DFT results

ZrNi$_2$Si$_2$ [No. 139], r2SCAN structure by DFT (PBEsol) => average carrier speed at the Fermi level 5.34 ×10⁵ m/s
C49 HfSi2 [Cmcm], r2SCAN structure, axes c < a < b by HSE06 hybrid DFT => average carrier speed at the Fermi level 7.94 ×10⁵ m/s
Y$_4$PdGa$_{12}$ [No. 229], r2SCAN structure by HSE06 hybrid DFT => average carrier speed at the Fermi level 7.62 ×10⁵ m/s
LiPt$_7$ [No. 225], r2SCAN structure by LAK => average carrier speed at the Fermi level 5.40 ×10⁵ m/s
BaCuP [No. 194], r2SCAN structure by HSE06 hybrid DFT (remark: its Fermi surface is small, so slight doping could change this greatly) => average carrier speed at the Fermi level 2.61 ×10⁵ m/s
YZn12 [I4/mmm], r2SCAN structure by r2SCAN+SOC => average carrier speed at the Fermi level 11.1 ×10⁵ m/s
A15 Mo$_3$Ge, r2SCAN structure by r2SCAN+SOC => average carrier speed at the Fermi level 6.37 ×10⁵ m/s
mitrofanovite Pt$_3$Te$_4$, r2SCAN structure by r2SCAN+SOC (remark: without dispersion, so weakly bound layers or chains may lie too far apart) => average carrier speed at the Fermi level 6.74 ×10⁵ m/s